{"formula": "InSc₃S₆", "sg": "R3, rhombohedral", "xc": "r2SCAN+rVV10, averaged at 300 K", "average effective mass of holes [m0]": 0.86}
{"formula": "Sn₄Pt", "sg": "Ccce, orthorhombic", "xc": "GGA-PBEsol", "enthalpy of formation [eV/atom]": -0.31}
{"formula": "Fe₄ScSi₂", "sg": "Pnnm, orthorhombic", "xc": "r2SCAN, with independent particles", "optical constant k of the film at 365 nm": 2.42, "film refractive index at 365 nm": 2.27}
{"formula": "BeZnSe₂", "sg": "I4̄2d, tetragonal", "xc": "strained cells' levels (r2SCAN, without spin-orbit coupling)", "hole deformation potential [eV]": 1.5}
{"formula": "Cs2Ag2F5", "sg": "Imma", "xc": "HSE", "calculated electronic band gap [eV]": 0.00}
{"formula": "Bi₄Ti₃Ca", "sg": "Fmmm, orthorhombic", "xc": "r²SCAN", "total magnetic moment per atom [μ_B/atom]": 0.00}
{"formula": "double perovskite IrZnLa₂O₆(113̄) surface", "xc": "r²SCAN", "ionisation energy [eV]": 4.51}
{"formula": "rhombohedral Al₄C₃", "xc": "r²SCAN", "κ_L along a at 300 K (BTE, r2SCAN) [W/m·K]": 28.53, "b-axis κ_l at T = 300 K obtained by solving the BTE with the r²SCAN functional [W/m·K]": 28.53, "phonon thermal conductivity along the c axis at 300 K from r2SCAN Boltzmann transport calculations [W/m·K]": 28.27, "cutoff MFP giving half of the total lattice thermal conductivity at 300 K by the BTE with the r2SCAN meta-GGA [nm]": 53.9, "lattice contribution to the thermal conductivity at 300 K (directional average, single isotope per element, r2SCAN + BTE) [W/m·K]": 28.49, "4ph scattering rate Γ_4ph normalised by the total rate for heat-carrying modes at 300 K (BTE with r2SCAN force constants) [%]": 4.1}
{"formula": "CdY₅Te₄", "sg": "I4/m, tetragonal", "xc": "r2SCAN+rVV10", "total magnetic moment per atom [μ_B/atom]": 0.00}
{"formula": "AlAu₂Y", "sg": "P6₃/mmc, hexagonal", "xc": "the Boltzmann equation for a metal (on r2SCAN's electron-phonon coupling, with PBEsol's spin-orbit correction)", "r2SCAN electron mean free path at 300 K, including any spin-orbit correction [nm]": 5.9, "phonon-limited electrical resistivity at 300 K [μΩ-cm]": 30.30, "line resistivity at 8 nm linewidth and 300 K (square cross-section, r2SCAN with any spin-orbit coupling correction) [μΩ-cm]": 40.5, "electron transport relaxation time τ_tr at 300 K (Drude model, r2SCAN, incl. any SOC correction) [fs]": 8.4, "resistivity along the most resistive direction divided by that along the least resistive (r²SCAN, any spin-orbit correction included)": 1.77, "electrical resistivity due to phonon scattering at 300 K in the direction of highest conductivity (r²SCAN plus any spin-orbit coupling correction) [μΩ-cm]": 25.89}
{"formula": "ZnBa₂O₃", "sg": "C2/c, monoclinic", "xc": "BSE on r2SCAN", "linear dichroism in O K-edge XAS [Mb]": 2.48, "E_CBM − E_peak for the first O K-edge XANES peak (BSE) [eV]": 0.6}
{"formula": "ZnCd₂CaSe₄", "sg": "I4̄, tetragonal", "xc": "r2SCAN+rVV10", "shear modulus [GPa]": 11, "Young modulus [GPa]": 31}
{"formula": "Sc₂C₃N₆", "sg": "R3̄c, rhombohedral", "xc": "r²SCAN", "r2SCAN Boltzmann-transport lattice thermal conductivity κ_l along the best-conducting direction at 300 K [W/m·K]": 6.68}
{"formula": "Y₁₁Ge₁₀", "sg": "I4/mmm, tetragonal", "xc": "r²SCAN", "enthalpy of formation [eV/atom]": -0.96}
{"formula": "1T-PtS₂", "xc": "HSE", "calculated direct gap E_g^dir [eV]": 1.40}
{"formula": "Ra₂Ge", "sg": "Fm3̄m, cubic", "xc": "Boltzmann equation in r2SCAN", "r2SCAN average phonon linewidth-to-frequency ratio at 300 K [%]": 3.4}
{"formula": "Cd₂HgSe₃", "sg": "Fdd2, orthorhombic", "xc": "r2SCANh", "total magnetic moment per atom [μ_B/atom]": 0.00}
{"formula": "Ba4PdO6", "sg": "R-3c", "xc": "r²SCAN", "cell volume per atom [Å3/atom]": 17.4}
{"formula": "Ti5Tl", "sg": "R32", "xc": "r2SCAN, from the optical spectrum", "ω_p,intra [eV]": 2.05}
{"formula": "Ir₅HfHo₄", "sg": "P4/mmm, tetragonal", "xc": "r²SCAN", "remark": "4f moments left out", "total magnetic moment per atom [μ_B/atom]": 0.00}
{"formula": "In₂CuLiSe₄", "sg": "I4̄, tetragonal", "xc": "Boltzmann equation in r2SCAN", "off-diagonal share of the lattice thermal conductivity at 300 K from r2SCAN Boltzmann transport [%]": 1.18, "κ_L,max/κ_L,min at 300 K (r2SCAN, BTE)": 1.11, "lowest principal lattice thermal conductivity at 300 K from the phonon Boltzmann equation with r2SCAN force constants [W/m·K]": 5.68, "r2SCAN BTE mode-averaged phonon linewidth normalized by frequency at 300 K [%]": 1.72, "isotropic average of the lattice thermal conductivity tensor at 300 K (Boltzmann transport, r2SCAN meta-GGA) [W/m·K]": 5.88}
{"formula": "Cu4NiS4", "sg": "I-42m", "xc": "r²SCAN", "total magnetic moment per atom [μ_B/atom]": 0.00}
{"formula": "In2Sn", "sg": "C2/m", "case": "(11-1) surface", "xc": "r2SCAN+rVV10", "work function φ [eV]": 4.00}
{"formula": "VCrBa₂O₆", "sg": "P6₃/mmc, hexagonal", "xc": "r2SCAN+U", "enthalpy of formation [eV/atom]": -2.80}
{"formula": "SrNaP", "sg": "P6̄2m, hexagonal", "case": "temperature: 300, bands: hse06, carriers: electrons, doping: 19", "xc": "perturbation theory (r2SCAN)", "ε_inf specified in the AMSET settings": 6.7}
{"formula": "AuGe", "sg": "P6₃/mmc, hexagonal", "xc": "r²SCAN", "cell volume per atom [Å3/atom]": 19.6}
{"formula": "InCdPS", "sg": "Pmn2₁, orthorhombic", "xc": "r²SCAN", "B_0 [GPa]": 63}
{"formula": "Zr₃Sc₂N₄", "sg": "C2/m, monoclinic", "case": "spin-orbit: if heavy", "xc": "r²SCAN", "electrical resistivity due to phonon scattering at 300 K in the direction of highest conductivity (r²SCAN plus any spin-orbit coupling correction) [μΩ-cm]": 24.80, "resistivity along the most resistive direction divided by that along the least resistive (r²SCAN, any spin-orbit correction included)": 1.76, "ρ_ph(77 K) from Ziman's resistivity formula [μΩ-cm]": 2.42, "temperature coefficient of the phonon-limited resistivity at 300 K (r2SCAN, with any spin-orbit correction) [% per K]": 0.448, "electron transport relaxation time τ_tr at 300 K (Drude model, r2SCAN, incl. any SOC correction) [fs]": 8.9, "Drude plasma energy at the r2SCAN level, with any correction for the spin-orbit interaction [eV]": 4.25}
{"formula": "V2MoMnB4", "sg": "Pmm2", "xc": "r²SCAN", "highest magnetic moment on any atom [Bohr magnetons]": 2.50, "J_s [T]": 0.00, "magnitude of the spin polarization at the Fermi level [%]": 0.00, "magnetic energy difference ΔE = E_other − E_FM (lowest-energy other order) [meV per magnetic atom]": -19}
{"formula": "AgI", "sg": "P6₃mc, hexagonal", "experiment": "AgI (wurtzite, P63mc): bulk modulus 23.84 GPa (298 K, adiabatic, Hill average of measured single-crystal constants, ultrasonic pulse)", "xc": "r2SCAN+rVV10", "B_0 [GPa]": 19}
{"formula": "Ga₆Ir₇Y₄", "sg": "Im3̄m, cubic", "xc": "r²SCAN", "total magnetic moment per atom [μ_B/atom]": 0.00}
{"formula": "ordered Mg₀.₂Zn₀.₈Se(312) surface", "sg": "I4̄, tetragonal", "xc": "r²SCAN", "surface energy σ [J/m²]": 0.45}